DFT results

We ran r2SCAN+rVV10 on titanium substituting for hafnium (TiHf) in a sheet of HfS2Se2Ta (on 1 of 6 sublattice sites) (remark: doubtful) and found that its E$_{vac}$ − E$_{F}$ is 5.1 eV.

We ran r2SCAN on rhombohedral SmOF (0001) (film thickness 12.8 Å) and found that its E$_{vac}$ − E$_{F}$ is 5.0 eV.

We ran PBEsol on a thin (110)-oriented layer of Sc$_{2}$PdCu$_{2}$ (thickness t ≈ 12 Å (ordered-cell indices), Ag substitution at the outermost Cu sites) and found that its E$_{vac}$ − E$_{F}$ is 4.0 eV.

When a (100) film of Ta2WB2 (about 12 Å thick (on the ordered crystal's own axes), with Ti for the outermost Ta) is calculated with HSE12s, the E$_{vac}$ − E$_{F}$ is 3.9 eV.

We ran r2SCAN on ScHfP$_{2}$ (10$\bar{1}$0) in R$\bar{3}$m (film thickness 10.6 Å) and found that its E$_{vac}$ − E$_{F}$ is 4.1 eV.

When Co$_{4}$Pd (10$\bar{1}$1) in P$\bar{3}$m1 (film thickness 8.8 Å) is calculated with PBEsol, the E$_{vac}$ − E$_{F}$ is 4.8 eV.

When HfPdAu$_{2}$ (001) in Pmmn (film thickness 20.0 Å) is calculated with HISS, the E$_{vac}$ − E$_{F}$ is 4.6 eV.

When a 2D form of TaTe$_{2}$ in P$\bar{6}$m2 (N = 4 layers) is calculated with LDA (remark: doubtful: the cells may differ in a second way, such as a distortion that only some of them made, so their differences needn't come from the stated change), the E$_{vac}$ − E$_{F}$ is 5.3 eV.

We ran optB88-vdW on AlB2-type ZrB$_{2}$ (10$\bar{1}$1) in P6/mmm (film thickness 10.8 Å) and found that its E$_{vac}$ − E$_{F}$ is 4.4 eV. In experiments on ZrB2 (P6/mmm), the work function is 3.7 eV (probably effective work function, thermionic emission).

When a thin (110)-oriented layer of MnNi$_{2}$Al$_{3}$ (~8 Å thick, outermost Al replaced by Ga) is calculated with LDA, the E$_{vac}$ − E$_{F}$ is 4.9 eV.

We ran HSE06 on Zr$_{6}$FeCo$_{5}$ (010) in Cmmm (film thickness 13.3 Å) and found that its E$_{vac}$ − E$_{F}$ is 3.9 eV.

We ran PBEsol on the (110) surface of MgScRhZn in F-43m (6.8 Å film) and found that its E$_{vac}$ − E$_{F}$ is 3.9 eV.